Calculated properties

C6H10Cl4N4Pt (#2) by RS-DDH => calculated energy band gap 5.35 eV
Y-Pd-Zn compound YPd2Zn (#51), in the YNi2Zn lattice by DFT (LDA) => density of states within about 0.2 eV of the Fermi energy 0.492 states/eV per atom